DFT results

C14H8N2 in P21/c | r²SCAN+rVV10 shifted to the HSE06 gap | absorption threshold for vertical transitions at α = 1 μm⁻¹: 3.44 eV | calculated onset energy in excess of the band gap E_g: 0.08 eV | absorption threshold for vertical transitions at α = 10 μm⁻¹: 3.50 eV | direct absorption coefficient at 589 nm: 0.00 per μm | η_max of an ideal 0.5 μm thick solar cell (direct transitions only): 1.5 %
TlHg2InCl4 in P1 | r²SCAN+rVV10 | average Bader volume of Tl: 30.1 Å^3 | average Bader volume of Hg: 34.2 Å^3 | average Bader volume of In: 16.1 Å^3 | average Bader volume of Cl: 30.0 Å^3